Computed values

Q: What does ωB97X-D3(BJ) give for gaseous Co(NH2)(iPr-amd)⁻ (triplet, anion of: amido(N,N'-diisopropylacetamidinato)cobalt)?
A: The shortest central atom–ligand distance d(Co–N) is 1.884 Å, the longest Co(center)–N(ligand) distance is 2.647 Å, the smallest N–Co–N bond angle is 56 ° and the largest nitrogen–cobalt–nitrogen bond angle is 177 °.